1. reaction Ir(EtCp)(cod)(g) + 1/2 CH3OH(g) → Ir(s) + cod(g) + EtCpH(g) + 1/2 HCHO(g), EtCpH: 1-ethylcyclopentadiene, cod: 1,5-cyclooctadiene: r2SCAN+rVV10//rev-vdW-DF2 (remark: this method missed its lab check, putting depositions too far uphill) electronic reaction energy 0.62 eV, reaction free energy with each gas at 1 bar (200 °C) -0.44 eV, reaction free energy with each gas at 1 bar (300 °C) -0.64 eV, reaction free energy with each gas at 1 bar (400 °C) -0.85 eV
2. bare GaN(10-10), ordered monolayer of the carboxylic acid C11H5F17O2 (R-COOH → RCOO* + H*, R = 1H,1H,2H,2H-perfluorodecyl, H* on a surface anion), 3.04 molecules per nm², 1 per cell: r2SCAN+rVV10 on rev-vdW-DF2 geometries (remark: this kind of calculation missed its lab check; such changes were mostly too negative) change in work function on coating (the step in the vacuum level, with no band bending) 0.14 eV
3. bixbyite In2O3 (Ia-3), Mg on In's site next to a vacancy of In, on the In site with 6 O neighbours at a mean 2.18 Å and the In site with 6 O neighbours at a mean 2.19 Å, net spin 4 μB at charge +2 and 3 μB at charge +1: HSE06 (remark: the same atoms are lower as another defect; the host also self-traps holes; such energies were too low in their lab check) vertical photoionization energy (hole release from charge +2) 1.50 eV
4. NH2/NH-terminated β-Si3N4(0001) (6.0 NH2/nm², 6.0 NH/nm²), etch step (*N)2(*NH)Sn(NH2) + HCl(g) → (*N)2(*NH)SnCl + NH3(g) (HCl replacing NH2; Sn in place of the reacting Si atom), cell area 1.50 nm²: r2SCAN+rVV10 (remark: this method missed its lab check on barriers; a higher saddle may lie on the way; the saddle covers only a later part of the step; the saddle covers only part of the step) reverse barrier (from the adsorbed products) 0.18 eV
5. bulk GaN (P63mc) in which aluminum occupies 6.25% of the gallium positions (impurity density 2.7×10²¹ cm⁻³), periodic dopants in the neutral charge state, lattice vectors of the r2SCAN-relaxed undoped host, spin-orbit effects omitted: LAK on r2SCAN geometries (remark: the same calculation in HSE06 missed its lab check) calculated change in the band gap on doping (between the host-like band edges) 0.098 eV
6. A-La2O3, defect pair of nitrogen at the oxygen position and yttrium at the lanthanum position, charge 0, spin 1/2, on the O site with 6 La at a mean 2.73 Å, about Cs symmetry, nucleus: O with 4 La at 2.37 to 2.45 Å, 3.16 Å from the atom with the most spin: r2SCAN on HSE06 geometries quadrupole coupling eQVzz/h of ¹⁷O -0.50 MHz, net spin on the atom (in its Voronoi cell) 0.011 electrons
7. V_As defect in the interface region of Al2O3 on In0.5Ga0.5As(110), 0.6 Å into the In0.5Ga0.5As from interface 1, the upper (110) face of In0.5Ga0.5As against Al2O3, at a site bonded to 1 Al + 2 Ga + 1 In: HSE06 (remark: one site in one model) net spin moment (charge state -1) 0.00 μB, shortest distance across the vacancy, Ga-In (charge state -1) 2.70 Å
8. protonolysis reaction Ta(CH3)3Cl2(g) + HCOOH(g) → Ta(HCOO)(CH3)2Cl2(g) + CH4(g): CCSD(T)//ωB97X-D3(BJ) (remark: the same calculation in ωB97M-V missed its lab check on transition metals' reaction enthalpies) reaction enthalpy at 298 K -150.1 kJ/mol
9. aqueous oxidation of the Si-Ge bond in SiH3-GeH3, a cluster model of SiGe, by peracetic acid with HF, one-step oxidation mechanism, with 3 additional explicit waters, etchant as a preformed complex at 1 M: ωB97M-V/SMD//B3LYP-D4 (remark: this method missed its lab check) electronic energy of the reactant complex relative to the separated reactants -21.3 kJ/mol, electronic energy of the transition state relative to the separated reactants (Si-O forms, Ge-O forms, Si-Ge breaks, O-O breaks and 2 H transfers) 69.9 kJ/mol, electronic energy of the product complex relative to the separated reactants -461.6 kJ/mol
10. the aqueous cleavage of the Si-N bond of Si(OH)3-NHSi(OH)3 (a cluster model of silicon nitride) by OH⁻ with N(CH3)4⁺, 3 further explicit waters, etchant at 1 mol/L, its parts already together, associative path: r2SCAN-D4/SMD//B3LYP-D4 (remark: this method missed its lab check; ωB97M-V's Si-N barriers are far below those from measured etch rates) Gibbs energy barrier at 25 °C (largest rise from the reactants or any minimum reached first) 48.4 kJ/mol, log10 of the Eyring rate per bond in s⁻¹ (25 °C, 1 mol/L of preassociated etchant) 4.3
11. interstitial H near the interfaces of HfO2 on an interfacial SiO2 layer on Si(001), 0.5 Å into the amorphous SiO2 from interface 4, the lower (001) face of Si against SiO2, bonded to 1 O at charge +1, bonded to 1 Si at charge -1, Fermi level at the VBM of Si, against H2 molecules: r2SCAN (remark: one site in one model; its rebonding leaves an atom further out short of a bond; not checked against measurements) formation energy (charge 0) 1.42 eV
12. bare Mo(110) surface, ordered monolayer of the carboxylic acid C12H22O2 (R-COOH → RCOO* + ½ H2, R = undec-10-enyl), Γ = 4.09 molecules nm⁻², 2/cell: optB88-vdW on rev-vdW-DF2 geometries (remark: not checked against measurements; a carboxylate has bent over, and binds through its carbon too) reaction energy per molecule (from the uncoated surface and the gas, negative if favourable) -3.50 eV